Simulation summary

- YRh2Sn (P63/mmc), neutral Sn vacancy, 32-atom cell: DFT (r2SCAN) density of states within about 0.4 eV of the Fermi energy 0.703 states/eV per atom